Computed values

Sb<sub>2</sub>Te<sub>3</sub> (Pnma, no. 62), (301) face by r2SCAN+rVV10 => specific surface energy 0.25 J/m²
spinel CdIn<sub>2</sub>O<sub>4</sub> (Fd-3m, no. 227) by r2SCAN => shear modulus G 48 GPa, E 129 GPa
intermetallic Y<sub>2</sub>Ni<sub>2</sub>Ga (Immm, no. 71) by isotropic Eliashberg theory in r2SCAN => isotropic Eliashberg T<sub>c</sub> 0.2 K
cubic BaZrO<sub>3</sub>, (110) face by r2SCAN => specific surface energy 1.35 J/m²
intermetallic MgPb<sub>2</sub> (P6<sub>3</sub>/mmc, no. 194) by rev-vdW-DF2 => net magnetization 0.00 Bohr magnetons per atom
technetium cobalt silicide TcCoSi<sub>4</sub> (I4/mcm, no. 140) by r2SCAN => shear modulus G 83 GPa, E 218 GPa
intermetallic TmSc<sub>2</sub>Bi (Cmcm, no. 63) by r2SCAN => K<sub>0</sub> 64 GPa
kesterite CZGS (I$\bar{4}$) by HSE06 (remark: without LO-TO splitting) => highest optical phonon frequency at Γ 383 cm-1
Ca<sub>5</sub>B<sub>3</sub>N<sub>6</sub> (Im-3m, no. 229) by r2SCAN => shear modulus G 45 GPa, E 116 GPa
Mn2CoAl (F-43m) by r2SCAN, with independent particles => extinction coefficient k of the film at 193 nm 2.07, film n at 193 nm 1.93, thickness giving an optical density (OD) of 3 at a wavelength of 193 nm 51 nm
scandium zirconium nitride Sc<sub>2</sub>ZrN<sub>3</sub> (C2/m, no. 12) by r2SCAN => enthalpy of formation -2.15 eV per atom
intermetallic Ti<sub>2</sub>NbAl<sub>5</sub> (I4/mmm, no. 139) by r2SCAN => ρ<sub>ph</sub>(300 K) along the best-conducting direction (r2SCAN, SOC-corrected where applicable) 29.57 μΩ·cm
intermetallic ScHf<sub>2</sub>Ga<sub>3</sub> (Imm2, no. 44) by r2SCAN => K<sub>0</sub> 114 GPa
intermetallic Fe<sub>5</sub>Co<sub>2</sub> (R-3m, no. 166) by r2SCAN => width of the energy window where the principal components of Re ε differ in sign 0.00 eV, C* value in CIELAB colour space 1, lightness in CIE L*a*b* colour space 77.5, a* 1, CIELAB yellow-blue coordinate b* 1, lowest plasma energy E<sub>p</sub> over electric-field directions 6.09 eV
SnGeO<sub>3</sub> (R-3, no. 148) by G0W0 with the Bethe-Salpeter equation (from r2SCAN) (remark: estimated for the indirect exciton, with the direct one at 4.17 eV) => calculated G0W0+BSE optical gap 3.12 eV
barium bismuth antimonide BaBiSb (P2<sub>1</sub>/m, no. 11), wavelength: 1550, thickness: 10 by r2SCAN => reflectivity at 1550 nm 43 %, quasi-static Q<sub>LSPR</sub> (−ε<sub>1</sub>/ε<sub>2</sub>) at 1550 nm 0.00, lightness in CIE L*a*b* colour space 74, a* -2, CIELAB yellow-blue coordinate b* 1, C* value in CIELAB colour space 2